Computed values

ZrAuCu, (100) film, about 8 Å thick, with Ti for the outermost Au | DFT (PBEsol) | work function 3.76 eV
CuZnBi, tin substituting for bismuth in a sheet, 1-in-8 replacement | hybrid DFT (HSE06) (remark: doubtful) | work function 4.10 eV